DFT results

Calculations on the Ir-Ag compound Ir5Ag (space group P4/mmm, No. 123) (in the Ir5Cu lattice) with LAK yield a calculated VBM–CBM gap of 0.00 eV. With DFT-PBEsol, we obtain for γ-TiCu (space group P4/nmm) (+0.75% shear strain between [001] and [100]) a calculated VBM–CBM gap of 0.00 eV. With SCAN0, we obtain for C6H4BrNO (space group P2_1/c, No. 14) (at p = 4 GPa) a calculated VBM–CBM gap of 4.79 eV. With DFT-HSE06, we obtain for MgHg3Se2Te2 (space group Cmm2) a calculated VBM–CBM gap of 0.68 eV. Calculations on TaCs3SeTe3 (space group R3m, No. 160) with DFT (LDA) yield a calculated VBM–CBM gap of 1.57 eV. Calculations on TiFe3Bi3CaO12 (space group R3, No. 146) (in the SrBi3Fe3TiO12 lattice) with DFT-HSE06 yield a calculated VBM–CBM gap of 3.10 eV. With DFT-PBEsol, we obtain for the titanium antimonide Ti5Sb (space group Cmmm, No. 65) a calculated VBM–CBM gap of 0.00 eV. With r2SCAN+SOC, we obtain for ZrCoGe (space group Pnma) (-0.5% biaxial strain in the (001) plane) a calculated VBM–CBM gap of 0.00 eV.